DFT results

crystal & symmetry & case & method & remark & defect–dislocation binding energy at E$_{F}$ = E$_{V}$ + 0.74 eV, positive for attraction [eV] & defect–dislocation binding energy at E$_{F}$ = E$_{V}$ + 2.27 eV, positive for attraction [eV] \\
\hline
SiC & P6$_{3}$mc, hexagonal & interstitial N at the C core of the vacancy-type Frank partial dislocation, 4H polytype, b = 1/4[0001], u = ⟨11-20⟩, stacking-fault plane (0001), lowest-energy core model found, linear defect density 1 per 12.3 Å & HSE06 on r²SCAN geometries & the same calculation in r2SCAN missed its lab check in Si; the clean core has a lower form, which was corrected for; the core shifts or is rebuilt, so it depends on the defects' spacing & 4.96 & 3.93 \\